DFT results

When Sc$_5$Al$_3$N$_8$ (Pm) (Pm configuration, 33% heteroatomic pairs) is calculated with optB88-vdW (remark: doubtful: it includes the strain energy of another functional's geometry), the ΔE$_f$ is -1.87 eV/atom.

When Ti$_2$W$_2$VN$_5$ (I4mm) is calculated with RPBE (remark: doubtful: it includes the strain energy of another functional's geometry), the ΔE$_f$ is -0.64 eV/atom.

We ran LDA on MnFeNi$_6$ (Fm$\bar{3}$m) (remark: doubtful: it includes the strain energy of another functional's geometry) and found that its ΔE$_f$ is -0.04 eV/atom.

When Ta$_6$GaPb (Pm$\bar{3}$) is calculated with SCAN (remark: doubtful: it includes the strain energy of another functional's geometry), the ΔE$_f$ is 0.05 eV/atom.

When MnNi2Zn (Pmmm) is calculated with r²SCAN+rVV10 (remark: doubtful: it includes the strain energy of another functional's geometry), the ΔE$_f$ is -0.26 eV/atom.

When Cd$_4$CBr$_4$ (I4/mmm) is calculated with PET-OMat-S (machine-learned potential), the ΔE$_f$ is -0.16 eV/atom.

When CoCu (P4/nmm) is calculated with GGA-PBE, the ΔE$_f$ is 0.09 eV/atom.

We ran GGA-PBE on Ba3WS6 (Fm-3m) (remark: doubtful: it includes the strain energy of another functional's geometry) and found that its ΔE$_f$ is -1.25 eV/atom.

We ran MACE-MPA-0 (machine-learned potential) on chalcopyrite CuBS$_2$ and found that its ΔE$_f$ is -0.35 eV/atom.

We ran GGA-PBEsol on Au$_2$GeS$_3$ (Fdd2) and found that its ΔE$_f$ is -0.10 eV/atom.

We ran revPBE on GaAl$_2$N$_3$ (P3m1) (remark: doubtful: it includes the strain energy of another functional's geometry) and found that its ΔE$_f$ is -0.94 eV/atom.

We ran rSCAN on Al$_6$P$_3$As$_2$Sb (P3m1) and found that its ΔE$_f$ is -0.60 eV/atom.

We ran MACE-MPA-0 (machine-learned potential) on Hf6CO (P312) and found that its ΔE$_f$ is -0.96 eV/atom.

When KLi2PS4 (I-42m) is calculated with MACE-MPA-0 (machine-learned potential), the ΔE$_f$ is -0.98 eV/atom.

We ran SevenNet-0 (machine-learned potential) on TaNbCr4 (F-43m) and found that its ΔE$_f$ is -0.20 eV/atom.

When Mg$_3$Zn$_2$O$_5$ (R$\bar{3}$m) is calculated with LDA (remark: doubtful: it includes the strain energy of another functional's geometry), the ΔE$_f$ is -2.31 eV/atom.

When In$_5$TlBi$_6$ (P$\bar{4}$m2) is calculated with PBE+D3(BJ) (remark: doubtful: it includes the strain energy of another functional's geometry), the ΔE$_f$ is -0.01 eV/atom.

We ran GGA-PBEsol on MgSiTa$_2$O$_8$ (P2) and found that its ΔE$_f$ is -2.85 eV/atom.

When GaSb (P6$_3$/mmc) is calculated with PET-OMat-S (machine-learned potential), the ΔE$_f$ is 0.07 eV/atom. In experiments on GaSb (F-43m), the formation enthalpy is -41.8 kJ/mol (298 K).

We ran GGA-PBE on Pb$_2$ZrTiO$_6$ (P4/mmm) and found that its ΔE$_f$ is -2.37 eV/atom.

When Rh2O3(II)-type In$_2$O$_3$ is calculated with GGA-PBE, the ΔE$_f$ is -1.48 eV/atom. As measured, In2O3 (Ia-3) has a formation enthalpy of -930.9 kJ/mol (298 K).

We ran rev-vdW-DF2 on PbGeSSe (Amm2) and found that its ΔE$_f$ is -0.36 eV/atom.

When spinel CdAl$_2$S$_4$ is calculated with PET-OMat-S (machine-learned potential), the ΔE$_f$ is -0.96 eV/atom.

We ran LAK on RuFe (Cmmm) (remark: doubtful: it includes the strain energy of another functional's geometry) and found that its ΔE$_f$ is 0.06 eV/atom.